Computed values

Task: estimate the r2SCAN meta-GGA result for Ca8Pd2Bi (space group C2/m).
Answer: N(E_F) 0.56 per eV per atom